crystal & space group & theory & computed energy band gap [eV] \\
\hline
Zn3Ni36FeO40 & P-1 & HSE06 hybrid DFT & 2.6 \\